DFT results

We ran PBEsol+DMFT at 600 K with a fixed double counting on Ru4ZnSi3 (space group P4/mmm) and found that its magnetic ions' share of the states at the poorer edge of the gap by DMFT, taken as 0 if there is no gap or a wide band sets it is 0.00 %.
When Li3Cu2O4 (space group C2/m, No. 12) is calculated with PBEsol+DMFT at 600 K, the magnetic ions' share of the states at the poorer edge of the gap by DMFT, taken as 0 if there is no gap or a wide band sets it is 0.00 %.